Calculated properties

## low-cristobalite SiO₂(101) carrying 4.9 NH₂ per 100 Å², reaction N-H* + SiH(NMe2)3 → N-SiH(NMe2)2* + HNMe2 (first ligand exchange), in-plane supercell area of 1.63 nm²
r2SCAN+rVV10 results
remark: not checked against measurements; the surface is metastable, as it has a lower form
adsorption energy before reaction (negative if bound): -0.86 eV
reaction energy (from the separated reactants to the separated products): -0.37 eV
reaction energy (from the separated reactants to the separated products, at the best site found): -0.53 eV
reaction energy (from the separated reactants to the adsorbed products, before desorption): -0.87 eV
desorption energy of the gaseous product: 0.50 eV

## Si(110), with one H on each top Si atom, etch step (*Si)(*SiH)2Si• + BCl3(g) → (*Si)(*SiH)2SiCl + BCl2(g) (the dangling bond taking Cl from BCl3), 1.25 nm² cell
HSE06-D3(BJ)//r2SCAN+rVV10 with a CCSD(T) cluster correction results
remark: not checked against measurements
adsorption energy before reaction (negative if bound): -0.33 eV
reaction energy (from the separated reactants to the separated products): 0.86 eV
reaction energy (from the separated reactants to the adsorbed products, before desorption): 0.60 eV
desorption energy of the gaseous product: 0.26 eV